First-principles data

With harmonic transition-state theory on r²SCAN+rVV10//rev-vdW-DF2, we obtain for Mo(CH2CHCHCH2)3* dissociation into Mo(CH2CHCHCH2)2* and CH2CHCHCH2* on O-precovered Mo(110) (11.4 O/nm²) (1.75 nm² cell) (remark: the same calculation in rev-vdW-DF2 missed its lab check on clean surfaces' barriers; the layer has a lower arrangement that the search missed; the barrier may be far too high, as the path may not begin at the reactant's lowest pose; the layer rearranges into a higher form than its reference, and a lower one may exist; only an estimate, as no saddle converged; may be too fast, as any rise to the separated fragments isn't counted) a log10 of the forward rate constant in s⁻¹ (200 °C) of -7.1, a log10 of the forward rate constant in s⁻¹ (300 °C) of -3.5 and a log10 of the forward rate constant in s⁻¹ (400 °C) of -0.9.

Calculations on a lone Ru adatom on 3% biaxially compressed Rh(111) with transition-state theory on r²SCAN+rVV10 with PBEsol's prefactor (remark: not checked against measurements; the slab's magnetism may be an artefact; only a scale, as the barrier is under 3 kT) yield a rate per path of hopping in the easiest direction (250 °C) of 1.4e+11 s⁻¹ and a rate per path of hopping in the easiest direction (400 °C) of 2.6e+11 s⁻¹.

With r²SCAN+rVV10//rev-vdW-DF2, we obtain for the reaction HCl* → Cl* + H* on Ni-terminated δ-Ni2Si(100) (axes b < a < c) precovered with 5.7 Cl per nm² (1.05 nm² cell) (remark: the same calculation in rev-vdW-DF2 missed its lab check on clean surfaces' barriers; the clean surface's value is doubtful) an energy of the transition state less that on the clean surface, both relative to the gas of -0.03 eV.

Calculations on the reaction N-H* + Ti(NMe2)4 → N-Ti(NMe2)3* + HNMe2 (first ligand exchange) on AlN(10-10) slab whose top Al atoms each carry one NH2 and whose top N atoms each carry one H (0.93 nm² cell) with r²SCAN+rVV10 (remark: other bonds change too) yield a length of the new Ti-N bond in the product of 2.06 Å.

Calculations on a surface Al atom (bonded to 6 Al, and to N of the adsorbate; 0.6 Å above the adsorbate-free surface's top heavy atom; one of 2 alike) beside intact adsorbed Hf(NEtMe)4 on uncovered (111) face of aluminum (coverage 0.69 per nm²) with r²SCAN on r²SCAN+rVV10 geometries yield a Bader charge of Al (ground state) of 0.78 e and a Bader charge of Al (with the core hole, counting its charge) of -0.34 e.

With HSE06 hybrid DFT, we obtain for interstitial Ni in C-type scandium oxide (remark: a lower state may be missing; a further charge may be stable; this method missed its lab check) a lowest stable charge of 0.00 e.

Calculations on the reaction SiHCl3* → SiHCl2* + Cl* on Si-terminated C54-TiSi2(111) precovered with 3.9 (Cp) per nm² (1.82 nm² cell) with optB88-vdW//rev-vdW-DF2 (remark: the same calculation in rev-vdW-DF2 missed its lab check on clean surfaces' barriers; the layer has a lower arrangement that the search missed) yield an activation barrier from the adsorbed reactant of 1.99 eV and an energy of the transition state relative to the gas-phase reactant of 1.45 eV.

With PBEsol on r²SCAN geometries, we obtain for Cr impurity in TiSi (titanium monosilicide) (Pnma, No. 62) (rich limits set by the pure elements or spontaneous vacancies, ignoring other compounds) (remark: not checked against measurements) an equilibrium activation energy of diffusion as an interstitial, from its most stable site (Ti-rich) of 3.80 eV and an equilibrium activation energy of diffusion as an interstitial, from its most stable site (Si-rich) of 4.56 eV.

Calculations on a surface N atom (bonded to H and 3 Ti, and to Zn of the adsorbate; 0.1 Å above the adsorbate-free surface's top heavy atom; one of 2 alike) beside the adsorbed product of the step N-H* + ZnEt2 → N-ZnEt* + C2H6 on NH/TiN(111) (1 ML, bulk-continuation N sites) (coverage 1.08 per nm²) with PBEsol ΔSCF on r²SCAN+rVV10 geometries (remark: its lab check passed, but had no case like this; an idealized termination; the product may have lower forms) yield a core-level N 1s binding energy (from the Fermi level, calibrated to one measured line) of 397.00 eV and a core-level N 1s binding-energy shift (relative to the substrate's own line) of -0.44 eV.

With RPBE ΔSCF on r²SCAN+rVV10 geometries, we obtain for a C atom (bonded to 3 H and In) of intact adsorbed InMe3 on bare cubic TaN(100), distorted (coverage 0.65 per nm²) (remark: not checked against measurements; the thin slab distorts; the surface is metastable, as it has a lower form; the slab is probably too thin, so it may be 0.4 eV off; at best metastable, as a reacted form is lower) a core-level C 1s binding-energy shift (relative to C bonded to 3 H and In in gaseous InMe3, after adding the adsorbate-free surface's work function) of -1.75 eV.

With r²SCAN+rVV10, we obtain for the etch step (*O)SiF3 + HF(g) → *OH + SiF4(g) (HF breaking the last Si-O back bond; once the site has reacted with 3 HF) on bare α-quartz SiO2(0001), closed by siloxane bridges (1.44 nm² cell) (remark: one edge is a state of the slab's back) a highest occupied level of the slab (before the step, relative to vacuum) of -8.59 eV, a lowest unoccupied level of the slab (before the step, relative to vacuum) of -2.35 eV and a highest occupied level of the slab (after the step, with any gaseous product gone, relative to vacuum) of -8.22 eV.

With LAK on r²SCAN geometries, we obtain for an O atom (bonded to 3 In and 1 Zn at 2.02 to 2.38 Å) in amorphous In-Zn mixed oxide with a molar In-to-Zn ratio of 2:1 (defect-free, quenched sample 7) (remark: such values missed their lab check; a learned potential made the glass) a quadrupole coupling C_Q of ¹⁷O of 4.02 MHz.